{"compound": "CdAl4SbAs3Se", "space_group": "Pm", "method": "DD-r2SCANH", "calculated band-gap energy [eV]": 1.77}
{"compound": "rocksalt HfN", "method": "SCAN+rVV10", "density of states within about 0.4 eV of the Fermi energy [states/eV per atom]": 0.276}